AFQMC gives RbBrCl2 (R-3m) a cohesive energy of 2.419 eV atom⁻¹.
MACE-MPA-0 (machine-learned potential) gives PtNiSi (P4/nmm) a lowest optical phonon frequency at Γ (imaginary shown as negative) of 87.66 1/cm.
GFN1-xTB (tight binding) gives Si5C (P3m1) a lowest optical phonon frequency at Γ (imaginary shown as negative) of 95.04 1/cm.
r2SCAN gives HfTiRuPtSb2 (Cc) (+1.6% [010] uniaxial strain) a lowest optical phonon frequency at Γ (imaginary shown as negative) of 92.97 1/cm.
r2SCAN predicts that NbRuAl (Cmcm) has a mean atomic volume of 15.8 Å3/atom.
TPSS gives In2Al4As3PSb2 (C2) an effective mass of electrons of 0.09 mₑ.
r2SCAN gives SrCaPt2Ga (Imm2) (biaxially strained by -1% in the (010) plane) a DOS near EF (about ±0.2 eV) of 0.357 states/eV per atom, a strain energy of 2.199 meV/atom and an average of the two in-plane principal stresses (tension taken as positive) of -1.524 GPa.
PET-OMAD-S (machine-learned potential) predicts that BaB2SnO6 (R-3) (-1% biaxial strain in the (0001) plane) has a mean atomic volume of 12.8 Å3/atom.